free-standing Hf0.5Zr0.5O2 slab (parent phase: antipolar orthorhombic Pbca, orientation: (211), cation layers: 5), 4 O replaced (2 F for each) per 90 Å² surface cell per side, layer-by-layer Hf/Zr ordering, indices of the 10.0 × 5.2 × 5.1 Å bulk cell; r²SCAN+rVV10 (remark: not checked against measurements); mean M–(μ_3-O) bond distance on the face with the higher vacuum energy level 2.13 angstrom; mean Bader charge on O atoms coordinated to 3 cations on the higher-vacuum-level face -1.30 e; mean M–(μ_4-O) bond distance on the face with the higher vacuum energy level 2.18 angstrom; mean Bader charge on O atoms coordinated to 4 cations on the higher-vacuum-level face -1.34 e